Calculated properties

rhombohedral Ag<sub>2</sub>ZrTeO<sub>6</sub> (R-3) by harmonic phonons in HSE06 (as a correction to r2SCAN's) => root-mean-square displacement of Zr along one axis at 298 K by HSE06 0.058 Å, mean frequency of Zr's vibrations by HSE06 212 cm⁻¹